Computed values

Calculations on NbSi2C3 (space group P3m1) with PET-OMat-S (machine-learned potential) yield an elastic modulus C44 of 70.77 GPa, a νH of 0.272, a polycrystalline P-wave velocity of 8.723 km s⁻¹, a transverse sound velocity vt of the polycrystalline aggregate of 4.884 km s⁻¹ and an elastic-constant Debye temperature TD of 711.1 K.
Calculations on Sr2PtAl2Ga (space group P-6m2) with MACE-MPA-0 (machine-learned potential) yield an elastic modulus C44 of 24.99 GPa, a νH of 0.288, a polycrystalline P-wave velocity of 3.924 km s⁻¹, a transverse sound velocity vt of the polycrystalline aggregate of 2.142 km s⁻¹ and an elastic-constant Debye temperature TD of 239.5 K.
Calculations on Lu4C2SSe (space group P-6m2) with PET-OMAD-S (machine-learned potential) yield an elastic modulus C44 of 75.43 GPa, a νH of 0.221, a polycrystalline P-wave velocity of 4.388 km s⁻¹, a transverse sound velocity vt of the polycrystalline aggregate of 2.625 km s⁻¹ and an elastic-constant Debye temperature TD of 333.7 K.
With PBEsol, we obtain for Tl2SrSnTe4 (space group I-42m) an elastic modulus C44 of 3.50 GPa, a νH of 0.380, a polycrystalline P-wave velocity of 2.134 km s⁻¹, a transverse sound velocity vt of the polycrystalline aggregate of 0.939 km s⁻¹ and an elastic-constant Debye temperature TD of 98.91 K.
With PBEsol, we obtain for ZnSc2O4 (space group Fd-3m) an elastic modulus C44 of 91.10 GPa, a νH of 0.295, a polycrystalline P-wave velocity of 7.723 km s⁻¹, a transverse sound velocity vt of the polycrystalline aggregate of 4.166 km s⁻¹ and an elastic-constant Debye temperature TD of 609.3 K.
With PET-OMAD-S (machine-learned potential), we obtain for BaCu2P2 (space group I4/mmm) an elastic modulus C44 of 46.53 GPa, a νH of 0.297, a polycrystalline P-wave velocity of 4.301 km s⁻¹, a transverse sound velocity vt of the polycrystalline aggregate of 2.313 km s⁻¹ and an elastic-constant Debye temperature TD of 290.8 K.
With PET-OMAD-S+D3(BJ) (machine-learned potential), we obtain for LiMgP (space group R-3m) an elastic modulus C44 of 38.11 GPa, a νH of 0.213, a polycrystalline P-wave velocity of 7.464 km s⁻¹, a transverse sound velocity vt of the polycrystalline aggregate of 4.508 km s⁻¹ and an elastic-constant Debye temperature TD of 576.4 K.
With PET-OMat-S (machine-learned potential), we obtain for Cd2ZnSe2Te (space group I-4m2) an elastic modulus C44 of 20.30 GPa, a νH of 0.331, a polycrystalline P-wave velocity of 3.498 km s⁻¹, a transverse sound velocity vt of the polycrystalline aggregate of 1.757 km s⁻¹ and an elastic-constant Debye temperature TD of 189.5 K.
Calculations on GaAlPN (space group P-4m2) with PET-OMAD-S (machine-learned potential) yield an elastic modulus C44 of 76.15 GPa, a νH of 0.274, a Vickers hardness (empirical model) of 9.546 GPa, a polycrystalline P-wave velocity of 7.214 km s⁻¹, a transverse sound velocity vt of the polycrystalline aggregate of 4.025 km s⁻¹ and an elastic-constant Debye temperature TD of 540.1 K.
Calculations on RbCdSbCl6 (space group P312) with PET-OMat-S+D3(BJ) (machine-learned potential) yield an elastic modulus C44 of 6.96 GPa, a νH of 0.360, a polycrystalline P-wave velocity of 2.627 km s⁻¹, a transverse sound velocity vt of the polycrystalline aggregate of 1.229 km s⁻¹ and an elastic-constant Debye temperature TD of 129.8 K.
Calculations on NaBSiS4 (space group I-4) with SevenNet-l3i5 (machine-learned potential) yield an elastic modulus C44 of 21.20 GPa, a νH of 0.308, a polycrystalline P-wave velocity of 5.481 km s⁻¹, a transverse sound velocity vt of the polycrystalline aggregate of 2.887 km s⁻¹ and an elastic-constant Debye temperature TD of 351.7 K.
With MACE-MPA-0 (machine-learned potential), we obtain for TaRhP (space group P-62m) an elastic modulus C44 of 102.1 GPa, a νH of 0.328, a polycrystalline P-wave velocity of 5.426 km s⁻¹, a transverse sound velocity vt of the polycrystalline aggregate of 2.745 km s⁻¹ and an elastic-constant Debye temperature TD of 377.6 K.